r²SCAN run on Li₂Sr₈O(O₂)₈ (space group I4/mmm, #139) finished: theoretical density = 4.52 g/cc, signed distance to the hull of all other phases (positive above) = 46 meV/atom, atomisation energy per atom = 4.48 eV atom⁻¹
r²SCAN run on Ca₈Mg₂NiPt (space group Imm2, #44) finished: theoretical density = 2.79 g/cc, signed distance to the hull of all other phases (positive above) = 23 meV/atom, atomisation energy per atom = 2.78 eV atom⁻¹, total DOS at the Fermi energy = 0.73 per eV per atom
r²SCAN+rVV10 run on MoO3 (space group Cm) finished: theoretical density = 3.80 g/cc, signed distance to the hull of all other phases (positive above) = 120 meV/atom, atomisation energy per atom = 5.61 eV atom⁻¹ [experiment: MoO3 (orthorhombic, Pnma): density = 4.6 g/cm³; MoO3 (rhombic, Pnma): cohesive energy = 5.5367 eV per atom (0 K)]
r²SCAN run on rhombohedral BaCeO₃ (space group R3̄c, #167) finished: theoretical density = 6.30 g/cc, signed distance to the hull of all other phases (positive above) = -36 meV/atom, atomisation energy per atom = 6.33 eV atom⁻¹ [experiment: BaCeO3 (tetragonal perovskite): density = 6.363 g/cm³ (theoretical density)]
r²SCAN+rVV10 run on SbNF₁₀ (space group P4/n, #85) finished: theoretical density = 3.42 g/cc, atomisation energy per atom = 2.94 eV atom⁻¹
r²SCAN run on AgInS₂ (space group R3̄m, #166) finished: theoretical density = 5.97 g/cc, signed distance to the hull of all other phases (positive above) = 44 meV/atom, atomisation energy per atom = 3.33 eV atom⁻¹ [experiment: AgInS2 (chalcopyrite, I-42d): density = 5 g/cm³ (low-temperature form)]
r²SCAN+U run on CsMnCrF₇ (space group C2, #5) finished: theoretical density = 4.12 g/cc, signed distance to the hull of all other phases (positive above) = 21 meV/atom
r²SCAN run on NaMgPb (space group P4/nmm, #129) finished: theoretical density = 5.05 g/cc, signed distance to the hull of all other phases (positive above) = 12 meV/atom, atomisation energy per atom = 2.09 eV atom⁻¹, total DOS at the Fermi energy = 0.39 per eV per atom
r²SCAN run on CuAuO3 (space group Cc) finished: theoretical density = 8.88 g/cc, signed distance to the hull of all other phases (positive above) = 62 meV/atom, atomisation energy per atom = 3.50 eV atom⁻¹
r²SCAN run on HgW₆O₁₈ (space group P6, #168) finished: theoretical density = 7.67 g/cc, signed distance to the hull of all other phases (positive above) = 18 meV/atom, atomisation energy per atom = 6.18 eV atom⁻¹
r²SCAN run on BaAcN₄ (space group C2/m, #12) finished: theoretical density = 6.78 g/cc, signed distance to the hull of all other phases (positive above) = 61 meV/atom, atomisation energy per atom = 4.86 eV atom⁻¹, total DOS at the Fermi energy = 0.25 per eV per atom
revTPSS run on Mo₂CuAl₅ (space group P4̄m2, #115) finished: theoretical density = 5.66 g/cc, total DOS at the Fermi energy = 0.06 per eV per atom
r²SCAN+rVV10 run on Sr2Mg2CrH8 (space group R-3m) finished: theoretical density = 2.86 g/cc, signed distance to the hull of all other phases (positive above) = 162 meV/atom, atomisation energy per atom = 2.61 eV atom⁻¹
r²SCAN+rVV10 run on Ga₄WO₆Se₂ (space group Pm, #6) finished: theoretical density = 7.07 g/cc, signed distance to the hull of all other phases (positive above) = 72 meV/atom, atomisation energy per atom = 5.03 eV atom⁻¹
SCAN run on MgTaVRh₃Sb₃ (space group Cm, #8) finished: theoretical density = 9.14 g/cc
r²SCAN run on Co₃Ga₃O₈ (space group R3̄m, #166) finished: theoretical density = 6.04 g/cc, signed distance to the hull of all other phases (positive above) = 8 meV/atom, atomisation energy per atom = 4.96 eV atom⁻¹
r²SCAN run on TiTaC₂ (space group P4₂/mmc, #131) finished: theoretical density = 9.86 g/cc, signed distance to the hull of all other phases (positive above) = -2 meV/atom, atomisation energy per atom = 7.87 eV atom⁻¹, total DOS at the Fermi energy = 0.28 per eV per atom
r²SCAN run on ScAl3 (space group R-3m) finished: theoretical density = 3.06 g/cc, signed distance to the hull of all other phases (positive above) = 11 meV/atom, atomisation energy per atom = 4.17 eV atom⁻¹, total DOS at the Fermi energy = 0.30 per eV per atom [experiment: ScAl3 (Pm-3m): density = 3.032 g/cm³ (X-ray density)]
r²SCAN+rVV10 run on Sn₂SiS₄ (space group P2₁, #4) finished: theoretical density = 3.83 g/cc, signed distance to the hull of all other phases (positive above) = 11 meV/atom, atomisation energy per atom = 4.05 eV atom⁻¹ [experiment: Sn2SiS4 (monoclinic, P21/c): density = 3.869 g/cm³ (X-ray density)]
r²SCAN run on MgAlB₄ (space group P6/mmm, #191) finished: theoretical density = 2.95 g/cc, signed distance to the hull of all other phases (positive above) = -29 meV/atom, atomisation energy per atom = 5.19 eV atom⁻¹, total DOS at the Fermi energy = 0.10 per eV per atom
r²SCAN run on Ti₂NbB₆ (space group C2/m, #12) finished: theoretical density = 5.34 g/cc, signed distance to the hull of all other phases (positive above) = -5 meV/atom, atomisation energy per atom = 6.87 eV atom⁻¹, total DOS at the Fermi energy = 0.21 per eV per atom
r²SCAN run on Tm₂GaSi₃ (space group Imm2, #44) finished: theoretical density = 7.26 g/cc, signed distance to the hull of all other phases (positive above) = 62 meV/atom, total DOS at the Fermi energy = 0.37 per eV per atom
r²SCAN run on Ba₂GeO₄ (space group P2₁/c, #14) finished: theoretical density = 5.73 g/cc, signed distance to the hull of all other phases (positive above) = -64 meV/atom, atomisation energy per atom = 5.48 eV atom⁻¹ [experiment: Ba2GeO4 (orthorhombic, Pnma): density = 5.71 g/cm³]
r²SCAN run on Zn(NH₂)Cl (space group Pna2₁, #33) finished: theoretical density = 2.93 g/cc, atomisation energy per atom = 3.17 eV atom⁻¹